| Formula | System | Functional | Remark | Binding energy of the solute–V_Ru pair at neighbouring sites (positive = bound) [eV] |
|---|---|---|---|---|
| substitutional Zr on the Ru site in amorphous Ru₈₀P₂₀ | mean over sites | RPBE on r2SCAN geometries | not checked against measurements; a learned potential made the glass; only 2 sites gave a value; sites were chosen for an easy hop of the host's atom | 0.26 |
| Ga on Ru's site in amorphous Ru46W28N26 | mean over sites | PBEsol on r2SCAN geometries | not checked against measurements; a learned potential made the glass; only 2 sites gave a value; sites were chosen for an easy hop of the host's atom | 0.36 |